Within r²SCAN on r²SCAN+rVV10 geometries, a surface W atom (bonded to H and 10 W, and to Br of the adsorbate; 0.1 Å above the adsorbate-free surface's top heavy atom) beside reacted HBr (split into Br (on W) and H (on W)) on clean (110) surface of tungsten (coverage 0.88 × 10¹⁴ cm⁻²) (remark: other products may be lower) is found to have a ground-state partial charge on W from Bader analysis of 0.24 e and a final-state Bader charge of W, including the core-hole charge of -0.33 e. Within HSE06 ΔSCF on r²SCAN geometries, a Ga atom (neighbours O at 1.78, 1.84 and 1.85 Å; H at 1.61 Å; nearest metal Ga at 2.80 Å; 1.61 Å from the defect) at an O vacancy holding two H (charge 0; as two H on metals; the missing O was bonded to 3 Ga; nearest metals Ga at 1.6 Å, Ga at 2.0 Å, Ga at 2.1 Å, Ga at 3.5 Å and Ga at 3.5 Å) in amorphous GaZnO_x (Ga/Zn = 5/1) (remark: not checked against measurements; a learned potential made the glass) is found to have a Ga 2p XPS binding energy shift vs. the mean over Ga atoms in the defect-free film of 0.15 eV. Within ωB97M-V without VV10//ωB97X-D3(BJ), gaseous Ru(OMe)2 (name: dimethoxoruthenium) (remark: not checked against measurements) is found to have an electronic contribution to the mean static polarizability of 11.6 Å^3. a single gas-phase pair of neutral Ba and Pt atoms (lowest state found, referenced to the free atoms) was studied in scalar-relativistic Hartree-Fock (remark: not checked against measurements), where its energy relative to the separated atoms at R = 0.9 Å equals 559.3 eV, its energy relative to the separated atoms at R = 1 Å equals 350.1 eV and its energy relative to the separated atoms at R = 1.1 Å equals 219.6 eV.